Relaxed structures from a DFT study of the etch step (*N)ZrF3 + HF(g) + H2O(g) → *NH + H2O(g) + ZrF4(g) (HF breaking the last Zr-N back bond, with H2O as the proton's relay; once the site has reacted with 2 HF; Zr in place of the reacting Si atom; the site also has a dative bond to *NH2) on β-Si3N4(0001) with 6.0 NH2 and 6.0 NH per nm²

They can include metastable forms, forms that only their symmetry keeps from distorting, and reference structures, such as a clean host or a free molecule. Many lattices were held, and may come from another functional. Learned potentials proposed many of the starting structures, and made any amorphous part.

A slab (4 F, 48 H, 68 N, 1 O, 44 Si and 1 Zr atoms), relaxed in r2SCAN+rVV10 with the first 60 atoms held:
166
Lattice="13.1581 0 0 -6.5791 11.3953 0 0 0 27.5" pbc="T T F"
H 10.907 0.976 6
H 6.859 1.361 6
H 1.971 1.461 6
H 4.328 4.775 6
H 0.28 5.159 6
H 8.55 5.26 6
H -2.251 8.573 6
H 6.859 8.958 6
H 1.971 9.058 6
H 4.546 1.866 6.36
H -0.657 2.727 6.36
H 9.269 3.005 6.359
H -2.033 5.664 6.36
H 5.922 6.525 6.36
H 2.689 6.803 6.359
H 4.546 9.463 6.36
H -0.657 10.323 6.36
H -3.89 10.602 6.359
N 8.772 0 7.197
Si 10.487 0.212 7.197
Si 7.731 1.379 7.197
Si 1.52 2.207 7.197
N -0.203 2.392 7.197
N 4.609 2.426 7.197
N 8.752 2.779 7.197
N 2.193 3.798 7.197
Si 3.908 4.011 7.197
Si 1.152 5.177 7.197
Si 8.099 6.006 7.197
N -1.97 6.225 7.197
N 6.376 6.191 7.197
N 2.173 6.577 7.197
N -4.386 7.597 7.197
Si -2.672 7.809 7.197
Si 7.731 8.975 7.197
Si 1.52 9.804 7.197
N -0.203 9.989 7.197
N 4.609 10.023 7.197
N -4.406 10.375 7.197
N 4.386 0 8.649
N 10.985 1.02 8.649
N 1.97 1.372 8.649
N 6.783 1.406 8.649
Si 5.059 1.591 8.649
Si -1.152 2.42 8.649
Si 9.251 3.586 8.649
N -2.193 3.799 8.649
N 4.406 4.818 8.649
N 0.203 5.205 8.649
N 8.549 5.171 8.649
Si -1.52 5.389 8.649
Si 5.427 6.218 8.649
Si 2.672 7.384 8.649
N 4.386 7.597 8.649
N -2.173 8.617 8.649
N 1.97 8.969 8.649
N 6.782 9.003 8.649
Si 5.059 9.188 8.649
Si -1.152 10.017 8.649
Si -3.908 11.183 8.649
N 8.775 0.003 10.116
Si 10.493 0.199 10.103
Si 7.739 1.389 10.097
Si 1.513 2.217 10.089
N -0.219 2.4 10.111
N 4.624 2.417 10.09
N 8.768 2.791 10.099
N 2.195 3.805 10.139
Si 3.919 3.999 10.105
Si 1.163 5.19 10.097
Si 8.087 6.006 10.1
N -1.957 6.207 10.099
N 6.362 6.186 10.092
N 2.175 6.596 10.1
N -4.384 7.592 10.121
Si -2.666 7.796 10.103
Si 7.74 8.979 10.101
Si 1.505 9.811 10.097
N -0.219 9.986 10.095
N 4.624 10.013 10.097
N -4.394 10.376 10.094
N 2.012 1.352 11.46
N 6.789 1.41 11.538
Si 5.072 1.58 11.548
N 1.956 8.986 11.547
N 10.979 0.999 11.57
Si -1.168 2.4 11.56
Si 9.244 3.602 11.561
N 4.402 4.808 11.553
N 0.216 5.199 11.559
N 8.557 5.184 11.551
Si -1.508 5.387 11.562
Si 5.416 6.205 11.553
Si 2.671 7.424 11.551
N 4.389 7.601 11.645
N -2.166 8.591 11.557
N 6.804 9.005 11.555
Si 5.09 9.184 11.557
Si -1.159 9.993 11.562
Si -3.9 11.179 11.555
N -2.18 3.791 11.687
N -2.182 11.381 11.661
H 2.291 2.004 12.193
H 0.298 1.335 12.887
N 4.559 2.458 12.918
N 8.714 2.73 12.928
N 6.434 6.208 12.918
N -0.165 9.97 12.948
N 4.59 10.058 12.94
Si 10.43 0.193 13.024
Si 7.696 1.358 13.007
Si 3.924 4.042 13.04
Si 1.195 5.193 12.975
Si 8.119 6.018 13.013
N -2.023 6.236 12.956
N 2.148 6.599 12.961
Si -2.674 7.833 13.033
Si 7.723 8.969 13.033
Si 1.527 9.794 13.018
N -4.472 10.378 12.953
N -0.211 2.216 13.06
N 2.155 11.39 13.12
N -4.376 7.607 13.165
N 2.231 3.879 13.266
H -2.548 5.613 13.576
H 2.939 6.51 13.606
H 6.057 6.813 13.647
H 4.221 9.421 13.647
H 4.244 1.83 13.652
H -0.986 1.99 13.713
H 9.309 2.914 13.727
H -3.855 10.515 13.75
H -0.528 10.614 13.651
H -0.765 5.251 14.348
N 6.714 1.291 14.426
N 4.405 4.948 14.424
N 8.67 5.191 14.434
N -2.24 8.712 14.445
N 6.732 8.856 14.44
N 2.131 9.027 14.438
N 10.844 0.978 14.5
N 0.217 5.011 14.455
H 6.218 2.148 14.643
H -1.261 8.866 14.64
H 8.149 4.367 14.714
H 5.385 5.016 14.662
H 1.849 8.083 14.651
H 6.106 9.619 14.651
Zr 1.246 2.898 14.836
F 2.533 1.407 14.896
H 11.664 0.798 15.061
H 10.094 1.281 15.103
H 0.574 5.598 15.207
H 8.736 5.807 15.237
H 7.23 1.005 15.25
H 3.857 4.753 15.253
H -2.747 8.45 15.279
H 7.209 8.537 15.272
H 2.171 9.609 15.263
F -0.26 2.22 15.913
H 4.226 1.745 16.22
F 6.55 3.679 16.328
F 2.165 3.842 16.326
H 5.73 3.202 16.556
O 4.457 2.426 16.867
H 3.667 2.999 16.874

A slab (46 H, 68 N and 44 Si atoms), relaxed in r2SCAN+rVV10 with the first 60 atoms held:
158
Lattice="13.1581 0 0 -6.5791 11.3953 0 0 0 27.5" pbc="T T F"
H 10.907 0.976 6
H 6.859 1.361 6
H 1.971 1.461 6
H 4.328 4.775 6
H 0.28 5.159 6
H 8.55 5.26 6
H -2.251 8.573 6
H 6.859 8.958 6
H 1.971 9.058 6
H 4.546 1.866 6.36
H -0.657 2.727 6.36
H 9.269 3.005 6.359
H -2.033 5.664 6.36
H 5.922 6.525 6.36
H 2.689 6.803 6.359
H 4.546 9.463 6.36
H -0.657 10.323 6.36
H -3.89 10.602 6.359
N 8.772 0 7.197
Si 10.487 0.212 7.197
Si 7.731 1.379 7.197
Si 1.52 2.207 7.197
N -0.203 2.392 7.197
N 4.609 2.426 7.197
N 8.752 2.779 7.197
N 2.193 3.798 7.197
Si 3.908 4.011 7.197
Si 1.152 5.177 7.197
Si 8.099 6.006 7.197
N -1.97 6.225 7.197
N 6.376 6.191 7.197
N 2.173 6.577 7.197
N -4.386 7.597 7.197
Si -2.672 7.809 7.197
Si 7.731 8.975 7.197
Si 1.52 9.804 7.197
N -0.203 9.989 7.197
N 4.609 10.023 7.197
N -4.406 10.375 7.197
N 4.386 0 8.649
N 10.985 1.02 8.649
N 1.97 1.372 8.649
N 6.783 1.406 8.649
Si 5.059 1.591 8.649
Si -1.152 2.42 8.649
Si 9.251 3.586 8.649
N -2.193 3.799 8.649
N 4.406 4.818 8.649
N 0.203 5.205 8.649
N 8.549 5.171 8.649
Si -1.52 5.389 8.649
Si 5.427 6.218 8.649
Si 2.672 7.384 8.649
N 4.386 7.597 8.649
N -2.173 8.617 8.649
N 1.97 8.969 8.649
N 6.782 9.003 8.649
Si 5.059 9.188 8.649
Si -1.152 10.017 8.649
Si -3.908 11.183 8.649
N 8.771 0.003 10.124
Si 10.491 0.201 10.1
Si 7.741 1.394 10.099
Si 1.5 2.216 10.089
N -0.224 2.391 10.101
N 4.63 2.419 10.095
N 8.761 2.797 10.098
Si 3.918 4.001 10.11
Si 1.16 5.19 10.111
Si 8.087 6.003 10.101
N -1.954 6.211 10.097
N 6.362 6.19 10.091
N 2.184 6.591 10.096
N 8.774 7.591 10.131
Si -2.664 7.794 10.101
Si 7.738 8.979 10.101
Si 1.509 9.809 10.097
N -0.214 9.985 10.092
N 4.619 10.013 10.094
N -4.389 10.368 10.089
N 2.197 3.801 10.153
N 2.031 1.341 11.448
Si 5.078 1.573 11.544
Si 2.676 7.412 11.549
N 1.959 8.979 11.549
Si -3.886 11.168 11.543
N 10.977 1.002 11.554
N 6.795 1.422 11.554
Si -1.168 2.403 11.573
Si 9.252 3.605 11.561
N 4.423 4.803 11.57
N 0.225 5.218 11.576
N 8.54 5.18 11.556
Si -1.499 5.387 11.562
Si 5.424 6.217 11.553
N 4.393 7.606 11.643
N -2.166 8.6 11.553
N 6.803 9.03 11.56
Si 5.082 9.195 11.558
Si -1.148 9.991 11.556
N -2.185 3.801 11.661
N -2.17 11.378 11.658
H 2.449 1.981 12.115
N 4.507 2.437 12.912
N 8.749 2.73 12.941
N 6.44 6.247 12.922
N -2.029 6.254 12.936
N 2.182 6.554 12.941
N -0.151 9.99 12.943
N 4.565 10.06 12.939
Si 10.466 0.233 13.025
Si 7.724 1.365 13.012
H 0.553 1.697 13
N -0.249 2.31 12.999
Si 8.128 6.032 13.01
Si -2.678 7.835 13.02
Si 7.727 8.991 13.03
Si 1.543 9.8 13.016
N -4.418 10.373 12.964
Si 3.959 4.053 13.062
Si 1.142 5.204 13.052
N -4.381 7.624 13.18
N 2.179 11.392 13.169
N 2.268 3.946 13.353
H 9.51 2.658 13.621
H 1.902 3.04 13.602
H -0.223 3.092 13.643
H -2.479 5.621 13.601
H 2.941 6.525 13.621
H 6.094 6.919 13.608
H 4.167 9.424 13.631
H -0.507 10.655 13.629
H 4.323 1.814 13.69
H -3.682 10.342 13.669
N 6.714 1.32 14.424
N 0.106 5.102 14.425
N 8.683 5.198 14.418
N -2.23 8.726 14.433
N 6.72 8.894 14.433
N 2.111 8.983 14.431
N 10.825 1.121 14.461
H 8.405 4.234 14.538
N 4.526 4.889 14.452
H -0.649 5.767 14.511
H 11.77 1.448 14.596
H 6.167 2.151 14.612
H 5.503 5.109 14.573
H 1.784 8.038 14.584
H -1.243 8.892 14.582
H 6.076 9.66 14.581
H 10.404 0.758 15.305
H 7.222 1.047 15.257
H 4.042 4.702 15.317
H 0.581 4.945 15.303
H 8.62 5.721 15.281
H -2.678 8.397 15.279
H 7.233 8.687 15.281
H 2.054 9.535 15.278

A slab (4 F, 48 H, 68 N, 1 O, 44 Si and 1 Zr atoms), relaxed in r2SCAN+rVV10 with the first 60 atoms held:
166
Lattice="13.1581 0 0 -6.5791 11.3953 0 0 0 27.5" pbc="T T F"
H 10.907 0.976 6
H 6.859 1.361 6
H 1.971 1.461 6
H 4.328 4.775 6
H 0.28 5.159 6
H 8.55 5.26 6
H -2.251 8.573 6
H 6.859 8.958 6
H 1.971 9.058 6
H 4.546 1.866 6.36
H -0.657 2.727 6.36
H 9.269 3.005 6.359
H -2.033 5.664 6.36
H 5.922 6.525 6.36
H 2.689 6.803 6.359
H 4.546 9.463 6.36
H -0.657 10.323 6.36
H -3.89 10.602 6.359
N 8.772 0 7.197
Si 10.487 0.212 7.197
Si 7.731 1.379 7.197
Si 1.52 2.207 7.197
N -0.203 2.392 7.197
N 4.609 2.426 7.197
N 8.752 2.779 7.197
N 2.193 3.798 7.197
Si 3.908 4.011 7.197
Si 1.152 5.177 7.197
Si 8.099 6.006 7.197
N -1.97 6.225 7.197
N 6.376 6.191 7.197
N 2.173 6.577 7.197
N -4.386 7.597 7.197
Si -2.672 7.809 7.197
Si 7.731 8.975 7.197
Si 1.52 9.804 7.197
N -0.203 9.989 7.197
N 4.609 10.023 7.197
N -4.406 10.375 7.197
N 4.386 0 8.649
N 10.985 1.02 8.649
N 1.97 1.372 8.649
N 6.783 1.406 8.649
Si 5.059 1.591 8.649
Si -1.152 2.42 8.649
Si 9.251 3.586 8.649
N -2.193 3.799 8.649
N 4.406 4.818 8.649
N 0.203 5.205 8.649
N 8.549 5.171 8.649
Si -1.52 5.389 8.649
Si 5.427 6.218 8.649
Si 2.672 7.384 8.649
N 4.386 7.597 8.649
N -2.173 8.617 8.649
N 1.97 8.969 8.649
N 6.782 9.003 8.649
Si 5.059 9.188 8.649
Si -1.152 10.017 8.649
Si -3.908 11.183 8.649
N 8.773 0.012 10.109
Si 10.493 0.201 10.104
Si 7.738 1.396 10.101
Si 1.51 2.217 10.088
N -0.22 2.405 10.112
N 4.624 2.415 10.092
N 8.768 2.795 10.098
N 2.197 3.806 10.145
Si 3.918 3.994 10.097
Si 1.16 5.192 10.102
Si 8.085 6.001 10.101
N -1.955 6.205 10.101
N 6.359 6.177 10.095
N 2.175 6.597 10.101
N 8.771 7.584 10.111
Si -2.672 7.791 10.1
Si 7.737 8.972 10.102
Si 1.51 9.818 10.099
N -0.217 9.983 10.094
N 4.625 10.015 10.095
N -4.396 10.369 10.087
N 2.006 1.346 11.452
N 6.787 1.431 11.549
Si 5.072 1.553 11.539
Si 2.666 7.442 11.546
N 1.975 9.01 11.548
Si -3.905 11.172 11.544
N 10.986 0.992 11.575
Si -1.167 2.4 11.566
Si 9.246 3.604 11.561
N 4.416 4.793 11.564
N 0.223 5.202 11.571
N 8.535 5.178 11.558
Si -1.504 5.389 11.568
Si 5.415 6.216 11.553
N 4.386 7.599 11.623
N -2.189 8.586 11.554
N 6.804 8.987 11.554
Si 5.094 9.18 11.55
Si -1.167 9.975 11.552
N -2.187 11.367 11.64
N -2.179 3.793 11.685
H 2.211 1.976 12.223
H 0.277 1.35 12.944
N 4.51 2.394 12.928
N 8.73 2.727 12.927
N 6.402 6.206 12.946
N -0.167 9.933 12.921
N 4.585 10.042 12.937
N -4.481 10.378 12.931
Si 10.43 0.179 13.024
Si 7.704 1.358 13.023
Si 3.889 3.974 12.978
Si 1.201 5.235 12.992
Si 8.105 6.018 13.02
N -2.024 6.239 12.959
N 2.138 6.639 12.953
Si -2.692 7.828 13.036
Si 1.519 9.793 13.041
N -0.219 2.244 13.073
Si 7.718 8.977 13.051
N 2.156 11.392 13.106
N 8.762 7.603 13.151
N 2.24 3.923 13.304
H 4.032 1.757 13.563
H -2.547 5.624 13.591
H 6.028 6.844 13.649
H -0.998 2.049 13.73
H 9.401 2.808 13.684
H 2.834 6.746 13.704
H 4.31 9.388 13.669
H -0.666 10.235 13.748
H -4.032 10.676 13.79
N 8.66 5.186 14.431
H -0.745 5.301 14.379
N 10.832 0.965 14.508
N 6.84 1.403 14.501
N 4.603 4.687 14.497
H 5.623 4.676 14.506
N 0.24 5.068 14.48
N -2.226 8.679 14.46
N 6.832 8.97 14.495
H 5.962 1.896 14.554
H 8.298 4.252 14.574
N 1.961 9.133 14.555
F 2.308 1.326 14.696
H 4.323 5.734 14.697
H 2.174 8.168 14.746
H 6.105 9.635 14.692
H -1.279 8.566 14.797
Zr 1.23 2.948 14.906
F 4.032 7.071 14.991
H 6.845 0.584 15.09
H 11.662 0.791 15.058
H 10.066 1.187 15.129
H 2.537 9.726 15.136
H 0.604 5.685 15.206
H 6.908 8.249 15.202
H -2.886 8.603 15.222
H 4.24 4.169 15.303
H 8.505 5.736 15.271
F -0.325 2.4 15.969
H 5.34 6.925 15.956
F 2.357 3.771 16.268
O 6.224 6.683 16.337
H 6.122 6.758 17.289

A slab (3 F, 45 H, 68 N, 44 Si and 1 Zr atoms), relaxed in r2SCAN+rVV10 with the first 60 atoms held:
161
Lattice="13.1581 0 0 -6.5791 11.3953 0 0 0 27.5" pbc="T T F"
H 10.907 0.976 6
H 6.859 1.361 6
H 1.971 1.461 6
H 4.328 4.775 6
H 0.28 5.159 6
H 8.55 5.26 6
H -2.251 8.573 6
H 6.859 8.958 6
H 1.971 9.058 6
H 4.546 1.866 6.36
H -0.657 2.727 6.36
H 9.269 3.005 6.359
H -2.033 5.664 6.36
H 5.922 6.525 6.36
H 2.689 6.803 6.359
H 4.546 9.463 6.36
H -0.657 10.323 6.36
H -3.89 10.602 6.359
N 8.772 0 7.197
Si 10.487 0.212 7.197
Si 7.731 1.379 7.197
Si 1.52 2.207 7.197
N -0.203 2.392 7.197
N 4.609 2.426 7.197
N 8.752 2.779 7.197
N 2.193 3.798 7.197
Si 3.908 4.011 7.197
Si 1.152 5.177 7.197
Si 8.099 6.006 7.197
N -1.97 6.225 7.197
N 6.376 6.191 7.197
N 2.173 6.577 7.197
N -4.386 7.597 7.197
Si -2.672 7.809 7.197
Si 7.731 8.975 7.197
Si 1.52 9.804 7.197
N -0.203 9.989 7.197
N 4.609 10.023 7.197
N -4.406 10.375 7.197
N 4.386 0 8.649
N 10.985 1.02 8.649
N 1.97 1.372 8.649
N 6.783 1.406 8.649
Si 5.059 1.591 8.649
Si -1.152 2.42 8.649
Si 9.251 3.586 8.649
N -2.193 3.799 8.649
N 4.406 4.818 8.649
N 0.203 5.205 8.649
N 8.549 5.171 8.649
Si -1.52 5.389 8.649
Si 5.427 6.218 8.649
Si 2.672 7.384 8.649
N 4.386 7.597 8.649
N -2.173 8.617 8.649
N 1.97 8.969 8.649
N 6.782 9.003 8.649
Si 5.059 9.188 8.649
Si -1.152 10.017 8.649
Si -3.908 11.183 8.649
N 8.773 0.005 10.119
Si 10.492 0.2 10.104
Si 7.737 1.392 10.099
Si 1.515 2.219 10.089
N -0.218 2.402 10.109
N 4.625 2.416 10.09
N 8.769 2.792 10.098
N 2.197 3.807 10.138
Si 3.921 3.998 10.107
Si 1.163 5.189 10.097
Si 8.085 6.004 10.099
N -1.958 6.206 10.098
N 6.361 6.185 10.093
N 2.176 6.596 10.099
N 8.774 7.59 10.122
Si -2.666 7.795 10.103
Si 7.74 8.978 10.101
Si 1.505 9.812 10.097
N -0.218 9.987 10.095
N 4.623 10.013 10.096
N -4.394 10.374 10.093
N 2.008 1.353 11.458
N 6.787 1.424 11.545
N 1.958 8.987 11.547
N 10.984 0.998 11.572
Si 5.066 1.577 11.551
Si -1.163 2.402 11.559
Si 9.247 3.6 11.56
N 4.412 4.801 11.561
N 0.217 5.198 11.559
N 8.549 5.179 11.551
Si -1.506 5.388 11.562
Si 5.417 6.205 11.556
Si 2.669 7.421 11.552
N 4.387 7.598 11.644
N -2.168 8.591 11.556
N 6.801 9.001 11.554
Si 5.088 9.181 11.554
Si -1.161 9.993 11.56
Si -3.903 11.183 11.553
N -2.179 3.791 11.686
N -2.184 11.379 11.655
H 2.244 1.999 12.211
N 4.54 2.439 12.926
N 8.733 2.725 12.934
N 6.435 6.224 12.923
N -0.164 9.971 12.943
N 4.587 10.052 12.939
N -4.477 10.38 12.945
Si 10.439 0.193 13.026
H 0.253 1.331 12.956
Si 7.699 1.36 13.011
Si 3.92 4.032 13.045
Si 1.195 5.184 12.979
Si 8.123 6.026 13.006
N -2.025 6.241 12.95
N 2.15 6.592 12.959
Si -2.672 7.837 13.034
Si 7.722 8.975 13.031
Si 1.528 9.796 13.018
N -0.22 2.24 13.065
N 2.16 11.392 13.134
N -4.377 7.612 13.17
N 2.233 3.876 13.273
H 4.139 1.809 13.617
H -2.552 5.623 13.576
H 2.938 6.502 13.606
H 6.081 6.874 13.626
H 4.209 9.415 13.642
H -0.532 10.607 13.649
H -0.995 2.096 13.728
H 9.447 2.755 13.656
H -3.914 10.582 13.766
H -0.771 5.268 14.332
N 6.719 1.289 14.423
N 4.424 4.921 14.432
N 0.208 5.018 14.45
N 8.691 5.188 14.412
N -2.231 8.71 14.446
N 6.73 8.869 14.441
N 2.126 9.021 14.437
N 10.802 1 14.508
H 6.037 2.012 14.598
H 8.316 4.263 14.578
H 5.406 5.094 14.589
H 1.842 8.076 14.644
H 6.094 9.631 14.626
H -1.255 8.856 14.653
F 2.422 1.341 14.782
Zr 1.274 2.92 14.886
H 11.657 0.95 15.047
H 10.023 1.09 15.144
H 0.564 5.604 15.203
H 7.16 0.967 15.273
H 3.929 4.706 15.289
H 8.672 5.741 15.26
H -2.763 8.497 15.277
H 7.237 8.621 15.282
H 2.165 9.598 15.267
F -0.271 2.22 15.907
F 2.16 3.906 16.312

A slab (4 F, 48 H, 68 N, 1 O, 44 Si and 1 Zr atoms), relaxed in r2SCAN+rVV10 with the first 60 atoms held:
166
Lattice="13.1581 0 0 -6.5791 11.3953 0 0 0 27.5" pbc="T T F"
H 10.907 0.976 6
H 6.859 1.361 6
H 1.971 1.461 6
H 4.328 4.775 6
H 0.28 5.159 6
H 8.55 5.26 6
H -2.251 8.573 6
H 6.859 8.958 6
H 1.971 9.058 6
H 4.546 1.866 6.36
H -0.657 2.727 6.36
H 9.269 3.005 6.359
H -2.033 5.664 6.36
H 5.922 6.525 6.36
H 2.689 6.803 6.359
H 4.546 9.463 6.36
H -0.657 10.323 6.36
H -3.89 10.602 6.359
N 8.772 0 7.197
Si 10.487 0.212 7.197
Si 7.731 1.379 7.197
Si 1.52 2.207 7.197
N -0.203 2.392 7.197
N 4.609 2.426 7.197
N 8.752 2.779 7.197
N 2.193 3.798 7.197
Si 3.908 4.011 7.197
Si 1.152 5.177 7.197
Si 8.099 6.006 7.197
N -1.97 6.225 7.197
N 6.376 6.191 7.197
N 2.173 6.577 7.197
N -4.386 7.597 7.197
Si -2.672 7.809 7.197
Si 7.731 8.975 7.197
Si 1.52 9.804 7.197
N -0.203 9.989 7.197
N 4.609 10.023 7.197
N -4.406 10.375 7.197
N 4.386 0 8.649
N 10.985 1.02 8.649
N 1.97 1.372 8.649
N 6.783 1.406 8.649
Si 5.059 1.591 8.649
Si -1.152 2.42 8.649
Si 9.251 3.586 8.649
N -2.193 3.799 8.649
N 4.406 4.818 8.649
N 0.203 5.205 8.649
N 8.549 5.171 8.649
Si -1.52 5.389 8.649
Si 5.427 6.218 8.649
Si 2.672 7.384 8.649
N 4.386 7.597 8.649
N -2.173 8.617 8.649
N 1.97 8.969 8.649
N 6.782 9.003 8.649
Si 5.059 9.188 8.649
Si -1.152 10.017 8.649
Si -3.908 11.183 8.649
N 8.776 0.006 10.109
Si 10.497 0.201 10.105
Si 7.742 1.389 10.083
Si 1.51 2.216 10.09
N -0.221 2.402 10.112
N 4.622 2.419 10.086
N 8.767 2.792 10.101
N 2.196 3.804 10.139
Si 3.918 4.001 10.107
Si 1.163 5.188 10.098
Si 8.086 6.003 10.102
N -1.952 6.213 10.102
N 6.361 6.18 10.095
N 2.178 6.593 10.099
N 8.774 7.589 10.116
Si -2.668 7.8 10.104
Si 7.734 8.972 10.099
Si 1.514 9.809 10.097
N -0.212 9.989 10.097
N 4.624 10.012 10.097
N -4.397 10.368 10.094
N 2.012 1.35 11.463
N 6.774 1.403 11.522
Si 5.053 1.57 11.535
N 1.986 8.993 11.541
N 6.795 8.986 11.549
Si -3.901 11.174 11.547
N 10.979 1.002 11.569
Si -1.163 2.405 11.573
Si 9.252 3.605 11.562
N 4.418 4.788 11.567
N 0.221 5.2 11.561
N 8.554 5.181 11.554
Si -1.5 5.394 11.567
Si 5.42 6.196 11.561
Si 2.673 7.421 11.552
N 4.392 7.589 11.648
N -2.185 8.607 11.562
Si 5.082 9.178 11.558
Si -1.154 10 11.561
N -2.189 11.38 11.626
N -2.178 3.8 11.689
H 2.246 2.011 12.205
Si 7.738 1.334 12.931
H 0.354 1.396 12.863
N 4.537 2.413 12.941
N 8.706 2.727 12.921
N 6.434 6.195 12.932
N -0.16 9.991 12.944
N 4.588 10.048 12.949
N -4.455 10.358 12.947
Si 10.446 0.194 13.032
Si 1.206 5.177 12.977
Si 8.122 6.007 13.021
N -2.006 6.251 12.966
N 2.153 6.591 12.957
Si -2.692 7.827 13.027
Si 7.714 8.966 13.026
Si 1.525 9.78 13.025
N -0.207 2.238 13.06
Si 3.917 4.027 13.052
N -4.391 7.606 13.134
N 2.162 11.379 13.089
N 2.235 3.863 13.269
H 4.018 1.786 13.555
H -2.548 5.627 13.576
H 2.933 6.518 13.614
H 6.07 6.825 13.647
H 4.174 9.417 13.639
H -0.972 1.933 13.715
H 9.253 2.871 13.764
H -0.717 9.695 13.753
H -4.303 10.892 13.798
H 5.964 2.078 14.286
N 6.785 1.482 14.45
N 4.436 4.893 14.443
H -0.763 5.223 14.355
N 8.73 5.231 14.436
N 6.747 8.876 14.444
N 10.897 0.999 14.472
N 0.226 5.017 14.454
N -2.128 8.618 14.465
N 2.109 9.047 14.457
H 5.418 5.053 14.61
H 6.058 9.589 14.629
F 2.294 1.259 14.725
H 1.85 8.098 14.672
H 6.488 0.588 14.835
H 8.449 4.319 14.777
Zr 1.223 2.916 14.89
H 10.192 1.479 15.035
H -2.801 9.149 15.001
H 11.609 0.623 15.082
H -1.555 8.058 15.082
H 7.534 1.932 15.152
H 0.58 5.607 15.205
H 8.869 5.856 15.22
H 3.934 4.67 15.296
H 7.217 8.576 15.286
H 2.077 9.662 15.27
F 8.675 2.337 15.79
F -0.309 2.377 15.976
F 2.228 3.844 16.275
H 8.526 0.784 16.417
O 1.668 11.247 16.581
H 1.659 11.156 17.538

A slab (3 F, 45 H, 68 N, 44 Si and 1 Zr atoms), relaxed in r2SCAN+rVV10 with the first 60 atoms held:
161
Lattice="13.1581 0 0 -6.5791 11.3953 0 0 0 27.5" pbc="T T F"
H 10.907 0.976 6
H 6.859 1.361 6
H 1.971 1.461 6
H 4.328 4.775 6
H 0.28 5.159 6
H 8.55 5.26 6
H -2.251 8.573 6
H 6.859 8.958 6
H 1.971 9.058 6
H 4.546 1.866 6.36
H -0.657 2.727 6.36
H 9.269 3.005 6.359
H -2.033 5.664 6.36
H 5.922 6.525 6.36
H 2.689 6.803 6.359
H 4.546 9.463 6.36
H -0.657 10.323 6.36
H -3.89 10.602 6.359
N 8.772 0 7.197
Si 10.487 0.212 7.197
Si 7.731 1.379 7.197
Si 1.52 2.207 7.197
N -0.203 2.392 7.197
N 4.609 2.426 7.197
N 8.752 2.779 7.197
N 2.193 3.798 7.197
Si 3.908 4.011 7.197
Si 1.152 5.177 7.197
Si 8.099 6.006 7.197
N -1.97 6.225 7.197
N 6.376 6.191 7.197
N 2.173 6.577 7.197
N -4.386 7.597 7.197
Si -2.672 7.809 7.197
Si 7.731 8.975 7.197
Si 1.52 9.804 7.197
N -0.203 9.989 7.197
N 4.609 10.023 7.197
N -4.406 10.375 7.197
N 4.386 0 8.649
N 10.985 1.02 8.649
N 1.97 1.372 8.649
N 6.783 1.406 8.649
Si 5.059 1.591 8.649
Si -1.152 2.42 8.649
Si 9.251 3.586 8.649
N -2.193 3.799 8.649
N 4.406 4.818 8.649
N 0.203 5.205 8.649
N 8.549 5.171 8.649
Si -1.52 5.389 8.649
Si 5.427 6.218 8.649
Si 2.672 7.384 8.649
N 4.386 7.597 8.649
N -2.173 8.617 8.649
N 1.97 8.969 8.649
N 6.782 9.003 8.649
Si 5.059 9.188 8.649
Si -1.152 10.017 8.649
Si -3.908 11.183 8.649
N 8.775 0.006 10.105
Si 10.492 0.201 10.102
Si 7.738 1.39 10.1
Si 1.512 2.214 10.093
N -0.22 2.404 10.111
N 4.626 2.417 10.09
N 8.767 2.793 10.098
N 2.195 3.803 10.142
Si 3.92 3.997 10.107
Si 1.162 5.188 10.097
Si 8.083 6.003 10.098
N -1.956 6.213 10.101
N 6.359 6.181 10.094
N 2.177 6.593 10.098
N 8.771 7.589 10.115
Si -2.672 7.8 10.102
Si 7.736 8.975 10.098
Si 1.513 9.812 10.094
N -0.214 9.986 10.097
N 4.625 10.014 10.095
N -4.394 10.37 10.095
N 1.999 1.347 11.469
N 6.791 1.413 11.544
Si 5.076 1.576 11.548
N 8.549 5.181 11.549
Si 2.672 7.423 11.548
N 1.991 8.995 11.535
N 6.796 8.991 11.549
Si -3.894 11.18 11.549
N 10.98 1.002 11.568
Si -1.171 2.406 11.559
Si 9.241 3.599 11.561
N 4.405 4.798 11.564
N 0.216 5.2 11.561
Si -1.507 5.394 11.564
Si 5.413 6.2 11.556
N 4.39 7.595 11.646
N -2.195 8.607 11.559
Si 5.083 9.181 11.553
Si -1.158 9.997 11.559
N -2.182 11.384 11.634
N -2.184 3.799 11.689
H 2.264 2 12.207
H 0.254 1.345 12.939
N 4.535 2.436 12.921
N 8.719 2.732 12.933
N 6.426 6.208 12.928
N -0.159 9.943 12.933
N 4.597 10.058 12.941
N -4.453 10.364 12.948
Si 10.429 0.192 13.019
Si 7.703 1.355 13.023
Si 3.916 4.028 13.047
Si 1.196 5.189 12.978
Si 8.114 6.02 13.003
N -2.017 6.25 12.964
N 2.15 6.597 12.957
Si -2.696 7.831 13.025
Si 7.713 8.977 13.024
Si 1.524 9.789 13.01
N -0.235 2.242 13.068
N 8.762 7.612 13.139
N 2.155 11.379 13.085
N 2.227 3.877 13.281
H 4.187 1.805 13.637
H -2.559 5.629 13.575
H 2.938 6.509 13.604
H 6.067 6.849 13.635
H 4.213 9.424 13.642
H -1.013 2.071 13.725
H 9.41 2.783 13.676
H -0.72 9.737 13.762
H -4.264 10.878 13.803
H -0.772 5.252 14.344
N 4.423 4.909 14.439
N 8.7 5.209 14.415
N 6.743 8.891 14.445
N 2.11 9.029 14.439
N 10.768 1.001 14.502
N 6.882 1.437 14.527
N 0.212 5.025 14.453
N -2.145 8.62 14.471
H 6.188 2.171 14.608
H 8.335 4.288 14.621
H 5.407 5.069 14.597
H 1.847 8.079 14.648
H 6.087 9.633 14.636
F 2.295 1.263 14.761
H 6.485 0.571 14.867
Zr 1.244 2.923 14.883
H -2.842 9.083 15.039
H 11.604 0.935 15.067
H 9.966 1.128 15.107
H -1.52 8.082 15.056
H 0.569 5.611 15.206
H 8.712 5.784 15.248
H 3.932 4.678 15.296
H 7.225 8.596 15.284
H 2.139 9.615 15.263
F -0.332 2.324 15.909
F 2.186 3.849 16.312
